Simulation summary

compound, case, theory, remark, result
"atomic N adsorbed on W(110), with half a layer of O in threefold hollows (2×1)", coverage 0.88 per nm², vdW-DF2, not checked against measurements; a bond of the surface opens, "adsorption energy (negative if bound) -5.91 eV; adsorption energy E_ads, with ½ E(N₂) as the adsorbate reference -0.80 eV"
NO adsorbed on the Al/Rh-terminated RhAl(110) surface, -, r2SCAN+rVV10//rev-vdW-DF2, the same calculation in rev-vdW-DF2 missed its lab check, "adsorption energy E_ads (negative = bound) -1.65 eV; formation energy referenced to gas-phase NH₃, H₂O and H₂ 2.81 eV"
single S atom adsorbed on an a-SiO₂ slab bearing 4.1 OH per square nanometre, adsorbate density 0.69 nm^-2, rev-vdW-DF2//r2SCAN+rVV10, "the same calculation in r2SCAN+rVV10 missed its lab check; one small patch, and a learned potential made the glass; the surface is metastable, as it has a lower form; a bond of the surface opens", adsorption energy (negative if bound) -1.76 eV
"CH₄ adsorbed on (110)-oriented, Al/Ni-terminated NiAl after prior adsorption of 5.3 CH₃ per nm²", periodic surface cell of 0.94 square nanometres, rev-vdW-DF2, this method missed its lab check on clean surfaces, adsorption energy E_ads (negative = bound) -0.17 eV; weakening of adsorption relative to the clean surface (positive if weaker) -0.05 eV
"NO adsorbed on TiN(111), with a full layer of O in the places of the next N", "coverage 1.08 per nm², intact", rev-vdW-DF2, not checked against measurements; an idealized termination; a bond of the surface opens, adsorption energy (negative if bound) -0.92 eV
RuCp2 adsorbed on Ru(0001), -, RPBE//rev-vdW-DF2, the same calculation in rev-vdW-DF2 missed its lab check, adsorption energy E_ads (negative = bound) 0.51 eV; formation energy referenced to solid Ru and gas-phase CH₄ and H₂ 13.50 eV
HI_ad on the Si termination of tetragonal MoSi₂(112) already bearing O adatoms at an areal density of 14.5 nm⁻², periodic surface cell of 1.24 square nanometres, optB88-vdW//rev-vdW-DF2, the same calculation in rev-vdW-DF2 missed its lab check on clean surfaces; the surface itself rearranges; the layer has a lower arrangement that the search missed; may include a further rebuilding of the surface, adsorption energy E_ads (negative = bound) -0.83 eV
Cu(100) with adsorbed MoO₂Cl₂ and no other surface species or termination layer, molecularly adsorbed at 0.99 per nm², r2SCAN+rVV10, "this method missed its lab check; at best metastable, as a reacted form is lower in r2SCAN+rVV10", adsorption energy (negative if bound) -2.10 eV
AlBr₃ adsorbed on the Al/Sc-terminated Al₃Sc(111) surface, -, optB88-vdW//rev-vdW-DF2, the same calculation in rev-vdW-DF2 missed its lab check, adsorption energy E_ads (negative = bound) -2.08 eV; formation energy referenced to solid Al and gas-phase HBr and H₂ -5.34 eV
"aniline adsorbed on fluorinated monoclinic HfO2(-111), with 18.3 F per nm²", "coverage 0.76 per nm², intact", ωB97M-V//r2SCAN+rVV10, "not checked against measurements; the surface is metastable, as it has a lower form; a bond of the surface opens", adsorption energy (negative if bound) -1.69 eV
"CH₃F adsorption on Si-terminated MnP-type RhSi(011), axes ordered b < a < c", -, RPBE//rev-vdW-DF2, the same calculation in rev-vdW-DF2 missed its lab check, "adsorption energy E_ads (negative = bound) 0.09 eV; formation energy referenced to gas-phase CH₄, HF and H₂ 1.30 eV"
"CH₃NC(CH₃)NCH₂ on Ni-terminated δ-Ni₂Si(100), indexed with b < a < c", -, RPBE//rev-vdW-DF2, the same calculation in rev-vdW-DF2 missed its lab check, "adsorption energy E_ads (negative = bound) -1.47 eV; formation energy referenced to gas-phase CH₄, NH₃ and H₂ 5.31 eV"
"Pt(acac)2 adsorbed on hydroxylated α-Al2O3(0001), with 15.3 bridging OH per nm²", "coverage 0.73 per nm², intact", RPBE-D3//r2SCAN+rVV10, not checked against measurements, adsorption energy (negative if bound) -1.68 eV
"BCl₃/monolayer WSe₂, freestanding", molecularly adsorbed at 0.66 per nm², ωB97M-V//r2SCAN+rVV10, not checked against measurements, adsorption energy (negative if bound) -0.45 eV
"ClF₃ bound to hydroxylated monoclinic ZrO₂(1̄11), areal density of bridging OH 4.5/nm²", molecularly adsorbed at 0.75 per nm², ωB97M-V//r2SCAN+rVV10, "not checked against measurements; at best metastable, as a reacted form is lower in r2SCAN+rVV10", adsorption energy (negative if bound) -1.25 eV
"Ru(CO)₄ on CsCl-structured RuSi(110), mixed Ru/Si termination", -, r2SCAN+rVV10//rev-vdW-DF2, the same calculation in rev-vdW-DF2 missed its lab check, "adsorption energy E_ads (negative = bound) -3.69 eV; formation energy relative to Ru(s), CH₄(g), H₂O(g) and H₂(g) 6.54 eV"
adsorbed HCl on clean InAs(110), molecularly adsorbed at 0.64 per nm², HSE06-D3//r2SCAN+rVV10, the same calculation in r2SCAN+rVV10 missed its lab check, adsorption energy (negative if bound) -0.57 eV
SiH₄ adsorbed on the clean adatom–rest-atom reconstructed Ge(111)-(2×2) surface, molecularly adsorbed at 0.60 per nm², RPBE-D3//r2SCAN+rVV10, the same calculation in r2SCAN+rVV10 missed its lab check, adsorption energy (negative if bound) -0.23 eV
SiI₄ adsorbed on Cl-terminated Si(100)-(2×1) with one Cl per dimer atom, molecularly adsorbed at 0.85 per nm², RPBE-D3//r2SCAN+rVV10, not checked against measurements, adsorption energy (negative if bound) -0.39 eV
SiCl₄ adsorbed on the β-Si₃N₄(0001) surface bearing 6.0 Cl and 6.0 NH groups per nm², molecularly adsorbed at 0.67 per nm², RPBE-D3//r2SCAN+rVV10, not checked against measurements, adsorption energy (negative if bound) -0.30 eV
Zr(NEtMe)4 adsorbed on bare AlN(10-10), molecularly adsorbed at 0.59 per nm², RPBE-D3//r2SCAN+rVV10, "not checked against measurements; partly dissociated, with a bond stretched by over 18%", adsorption energy (negative if bound) -5.32 eV
CH₃C(CH₂)NH₂ adsorbed on the Ni/Si-terminated NiSi(111) surface, -, r2SCAN+rVV10//rev-vdW-DF2, the same calculation in rev-vdW-DF2 missed its lab check, "adsorption energy E_ads (negative = bound) -2.68 eV; formation energy referenced to gas-phase CH₄, NH₃ and H₂ 0.96 eV"
SiHF₃ adsorbed on the Mo(321) surface, -, rev-vdW-DF2, "this method missed its lab check; some starts fell apart, so it may be short-lived", "adsorption energy E_ads (negative = bound) -0.37 eV; formation energy referenced to gas-phase HF, SiH₄ and H₂ -4.28 eV"
"Hf(OtBu)4 adsorbed on hydroxylated anatase TiO2(001), with 4.7 terminal OH per nm²", molecularly adsorbed at 0.39 per nm², HSE06-D3//r2SCAN+rVV10, "not checked against measurements; the real surface's reconstruction is left out; at best metastable, as a reacted form is lower in r2SCAN+rVV10", adsorption energy (negative if bound) -1.52 eV
ZnEt2 adsorbed on bare MgO(100), "coverage 0.71 per nm², intact", rev-vdW-DF2//r2SCAN+rVV10, not checked against measurements, adsorption energy (negative if bound) -0.62 eV
"CF2 adsorbed on Si0.5Ge0.5(100)-(2×1), with one H on each dimer atom", "coverage 0.82 per nm², intact", r2SCAN+rVV10, "not checked against measurements; one random arrangement of the alloy; at best metastable, as a reacted form is lower in r2SCAN+rVV10", adsorption energy (negative if bound) -0.22 eV
"Ti(CH₃)Cl₃/C54-TiSi₂(131) (Si/Ti-terminated, axis convention a < b < c)", -, rev-vdW-DF2, "this method missed its lab check; some starts fell apart, so it may be short-lived", "adsorption energy E_ads (negative = bound) -3.15 eV; formation energy relative to Ti(s), CH₄(g), HCl(g) and H₂(g) -6.08 eV"
O₂ adsorbed on the Ir(211) surface, -, r2SCAN+rVV10//rev-vdW-DF2, the same calculation in rev-vdW-DF2 missed its lab check, adsorption energy E_ads (negative = bound) -2.52 eV; reaction energy of formation from gaseous H₂O and gaseous H₂ 2.44 eV
NH3 adsorbed on Si-terminated ZrSi2(021) (axes c < a < b), -, optB88-vdW//rev-vdW-DF2, the same calculation in rev-vdW-DF2 missed its lab check, adsorption energy E_ads (negative = bound) -0.96 eV
adsorbed ZrCl₄ on clean RuAl(110), molecularly adsorbed at 1.00 per nm², vdW-DF2, the same calculation in r2SCAN+rVV10 missed its lab check, adsorption energy (negative if bound) -1.47 eV
(CH₃)₂NNH₂ adsorbed on the Hf/N-terminated HfN(100) surface, -, rev-vdW-DF2, this method missed its lab check; the program warned about an electronic state, "adsorption energy E_ads (negative = bound) -1.43 eV; formation energy referenced to gas-phase CH₄, NH₃ and H₂ 1.97 eV"
EtCpH adsorbed on Ni(111), EtCpH: 1-ethylcyclopentadiene, RPBE//rev-vdW-DF2, the same calculation in rev-vdW-DF2 missed its lab check, adsorption energy E_ads (negative = bound) 0.06 eV; reaction energy of formation from gaseous CH₄ and gaseous H₂ 8.01 eV